- O diffusion along the Σ3 (111)[1-10] symmetric tilt grain boundary in bcc Mo: RPBE (remark: the same calculation in r2SCAN missed its lab check) relative energy of substitutional O, referenced to the most stable O state there 0.76 eV, energy of the O interstitial relative to the lowest-energy O configuration there 0.00 eV